* non-crystalline SiO2 with 4.1 surface OH groups per square nanometer, reaction C2H3O2* + NH3 → AcOH + NH2* at a full inhibitor layer of acetic acid (bound by AcOH + OH* → C2H3O2* + H2O; 3.4 per nm²), 1.45 nm² of surface per supercell: optB88-vdW//r2SCAN+rVV10 (remark: r2SCAN+rVV10 missed its lab check on layers' densities and losses; one patch of a glass that a learned potential made; the slab has a lower form) reaction energy (from the separated reactants to the adsorbed products) -0.17 eV, reaction energy (from the separated reactants to the separated products) 0.58 eV, desorption energy of the gaseous product 0.76 eV
* surface reaction HCOOH_ads → CHOH_ads + O_ads on Ru(0001) with 5.9 × 10¹⁴ cm⁻² of preadsorbed CO, slab area 1.02 × 10⁻¹⁴ cm² per cell: r2SCAN+rVV10//rev-vdW-DF2 (remark: the same calculation in rev-vdW-DF2 missed its lab check on clean surfaces' barriers) activation barrier from the adsorbed reactant 0.97 eV, energy of the transition state less that on the clean surface, both relative to the gas 0.24 eV
* O-site N dopant in low-density a-InGaZnO4 (5.24 g/cc), on a threefold-coordinated O site with Ga (1.81, 1.85 Å) and Zn (2.01 Å) neighbors in the pristine host: r2SCAN meta-GGA (remark: a learned potential made the glass; not checked against measurements, and a related check on crystals missed; a single hole may be bound too weakly; one site in one model; may include the glass's own relaxation; includes a lasting rearrangement of the glass) transition level below conduction band (0/-1) 0.28 eV, transition level above valence band (0/-1) 1.07 eV
* Si30C10O55H30 model of organosilicate glass (SiCOH) with a methyl-to-silicon ratio of 1:3, one Kr atom: r2SCAN on r2SCAN+rVV10 geometries (remark: not checked against measurements; the glass is a bond-switching model) solution energy at the lowest site (from the free gas, negative if bound, median over 5 cells) -0.05 eV
* second transition state in the aqueous cleavage of the Sb-O bond of Sb(OH)2-OSb(OH)2 (a cluster model of the native oxide of a III-V compound of Sb) by HF with H3O⁺, 3 further explicit waters, etchant at 1 mol/L, its parts already together, associative path; at this point: H transfer: ωB97M-V/SMD//B3LYP-D4 Sb-O Wiberg bond order (bond to the leaving group) 0.57, intrinsic atomic orbital charge on the central Sb 1.69 e, intrinsic atomic orbital charge on the leaving O -0.86 e
* rutile TiO2 with 1 Gd_Ti and 1 H_i per 8-f.u. cell, stress-free P1 cell, most stable atomic arrangement found, axes from the ideal rutile unit cell (a ≤ b): DFT (PBEsol) (remark: not checked against measurements; the cell is polar, so this may be a frozen ferroelectric's response; undoped rutile TiO2 comes out much too soft; includes local shifts around the defects) ionic polarization from formal charges 19.3 μC/cm²
* overall reaction MoBr4(g) + 2 HCHO(g) → Mo(s) + 2 CO(g) + 4 HBr(g): RPBE//rev-vdW-DF2 (remark: this method missed its lab check, putting depositions too far uphill) electronic reaction energy 1.74 eV, reaction free energy with each gas at 1 bar (200 °C) -0.44 eV, reaction free energy with each gas at 1 bar (300 °C) -0.82 eV, reaction free energy with each gas at 1 bar (400 °C) -1.19 eV
* otherwise hydrogen-terminated Si(001) 2x1 surface with rebonded SB-type steps, reaction SiCl2(g) → SiCl2* (addition to dangling bonds; the Si atom bridges the two sites) at the two atoms of the upper terrace's last dimer (bare Si and bare Si), slab model with a 4.73 nm² lateral cell: rev-vdW-DF2//r2SCAN+rVV10 (remark: not checked against measurements) reaction energy (from the separated reactants to the product) -2.41 eV
* free-standing (010) slab of polar orthorhombic (Pca21) ZrO2 with 2 cation layers, c-axis polarization, 2 H2O added to each side of the slab, in-plane cell area 27 Å²: PBEsol on r2SCAN+rVV10 geometries (remark: not checked against measurements) energy relative to the bulk monoclinic (P21/c) phase and free H2O at 0 K -64.2 meV per cation, energy of the crystal that it was cut from relative to the bulk monoclinic (P21/c) phase 52.3 meV per cation
* gaseous BiH2⁻, singlet, anion of: bismuth dihydride: ωB97X-D3(BJ) Hirshfeld charge on the Bi atom -0.70 e, Hirshfeld charge on each H atom -0.15 e
* gaseous NiHCp: PBE0-D3(BJ)//ωB97X-D3(BJ) (remark: the singlet is spin-contaminated, so the true gap may be twice this) energy of the singlet relative to the triplet 36.5 kJ/mol
* gas-phase dissociative ionization e⁻ + Ni(EtCp)F → Ni(EtCp)⁺ + F + 2 e⁻: PBE0-D3(BJ)//ωB97X-D3(BJ) (remark: not checked against measurements; a ground state's spin is unsure) thermochemical threshold energy at 0 K 11.74 eV